Calculated properties

reaction Rh(MeCp)(chd)* → Rh(cyclo[CH2CHCHCHCHCH])(MeCp)* + H* on Rh(100), chd: 1,3-cyclohexadiene
functional: harmonic transition-state theory on RPBE//rev-vdW-DF2
remark: a lower path, on which other bonds change too, may exist
log10 of the probability of reaction per surface impingement from the gas at 300 °C: -13.4

elementary step HCOOH* → CHOH* + O* on C₂H₅-covered Ru(101̄5) with 5.9 preadsorbed C₂H₅ per nm², 1.35 nm² cell
functional: harmonic transition-state theory on rev-vdW-DF2
remark: this method missed its lab check on clean surfaces' barriers; the layer has a lower arrangement that the search missed; the layer rearranges into a higher form than its reference, and a lower one may exist; the search may have missed a lower arrangement of the layer
log10 of the probability of reaction per impinging gas molecule at 300 °C, provided the layer does not block it: -9.4

dissociation of adsorbed HCOOH into adsorbed COOH and H on Mo(321) with 2.4 preadsorbed Cp ligands per nm², 1.67 nm² cell
functional: harmonic transition-state theory on r²SCAN+rVV10//rev-vdW-DF2
remark: the same calculation in rev-vdW-DF2 missed its lab check on clean surfaces' barriers; the layer has a lower arrangement that the search missed; the barrier may be far too high, as the path may not begin at the reactant's lowest pose; any barrier to entering the layer is left out
log10 of the probability of reaction per impinging gas molecule at 300 °C, provided the layer does not block it: 0.0

elementary step CH₃OH* → CH₃O* + H* on CH₂CHCH₂-covered Ir(211) with 1.8 preadsorbed CH₂CHCH₂ per nm², 1.09 nm² cell
functional: harmonic transition-state theory on r²SCAN+rVV10//rev-vdW-DF2
remark: the same calculation in rev-vdW-DF2 missed its lab check on clean surfaces' barriers; any barrier to entering the layer is left out
log10 of the probability of reaction per impinging gas molecule at 300 °C, provided the layer does not block it: -0.1

reaction NiCp(NO)* → Ni(Cp)* + NO* on Ni-terminated δ-Ni2Si(100) (axes b < a < c) precovered with 13.4 Si per nm², 1.05 nm² cell
functional: harmonic transition-state theory on rev-vdW-DF2
remark: this method missed its lab check on clean surfaces' barriers; may be too fast, as any rise to the separated fragments isn't counted
log10 of the probability of reaction per surface impingement from the gas at 300 °C: 0.0